LiNaTe4Y2 (P2/m) by r2SCAN+rVV10 shifted to the HSE06 gap -> static refractive index n(0) 2.66, electronic part of the relative permittivity (ε_el) 7.09, 589 nm refractive index 3.01, double refraction at long wavelengths 0.143, birefringence at 589 nm 0.269, threshold energy for direct absorption of 1 per micrometer 2.81 eV
Br6LiNa2Pu (R3) by r2SCAN+U -> shortest Li–Br distance 2.73 Å, shortest Pu–Br distance 2.87 Å, shortest Na–Br distance 2.90 Å
MgRh4SnZn2 (P4/mmm) by r2SCAN meta-GGA -> electronic density of states N(E_F) with SO coupling 0.30 per eV per atom
perovskite FeO3Ti (Pnma) by r2SCAN+U -> Fe-site V_zz 16.2 ×10²¹ V/m², η of the EFG at Fe 0.17, Ti-site V_zz 2.38 ×10²¹ V/m², η of the EFG at Ti 0.80, abs(C_Q) for Ti 14.2 MHz, highest Ti NQR frequency 2.84 MHz
CuMnNi2 (I4/mmm) by r2SCAN meta-GGA -> shortest Mn–Ni distance 2.50 Å, shortest Ni–Cu distance 2.50 Å
C4KO12Zn3 (R32) by r2SCAN meta-GGA -> Fermi-level DOS projected onto Zn 3d orbitals (per eV per Zn atom) 0.12, Fermi-level DOS projected onto C 2p orbitals (per eV per C atom) 0.002, Fermi-level DOS projected onto O 2p orbitals (per eV per O atom) 0.43
LiSrAmTeO6 (Pc) by r2SCAN meta-GGA -> theoretical min. direct gap 0.66 eV, theoretical E_g (with SOC) 0.37 eV
Fr2H6MnNa (P-3m1) by r2SCAN meta-GGA -> Mn-site V_zz -11.6 ×10²¹ V/m², η of the EFG at Mn 0.00, abs(C_Q) for Mn 92.9 MHz, highest Mn NQR frequency 27.9 MHz, H-site V_zz 0.71 ×10²¹ V/m², η of the EFG at H 0.01